Simulation summary

Calculations on hcp Ag (11-20) (#194) (thickness t = 5.9 Å) with PBE yield a mean nearest-neighbor separation of 2.843 Å, a film thickness t from the outermost nuclear positions of 4.152 Å and a smallest interatomic separation of 2.843 Å.
With PBE+D3(BJ), we obtain for a free-standing 2D crystal of S3 Sb2 (#62) (2L) a mean nearest-neighbor separation of 2.529 Å, a thickness d from the bottommost to the topmost atom of 10.46 Å and a mean layer spacing of 5.634 Å.
Calculations on the (111) surface of GdPd3 (Pm-3m) (4.7 Å film) with PBEsol yield a mean nearest-neighbor separation of 2.773 Å, a film thickness t from the outermost nuclear positions of 2.607 Å and a smallest interatomic separation of 2.738 Å.
Calculations on Hf1 W1 (110) (#221) (thickness t = 14.0 Å) with PBEsol yield a mean nearest-neighbor separation of 2.778 Å, a film thickness t from the outermost nuclear positions of 11.73 Å and a smallest interatomic separation of 2.726 Å.